DFT results

When unstrained MgCl2 (R-3m) is measured, the band gap is 9.2 eV. We ran PBEsol+D3(BJ) on α-MgCl2 in R-3m (+3% biaxial strain in the (0001) plane) and found that its calculated smallest direct gap is 5.054 eV.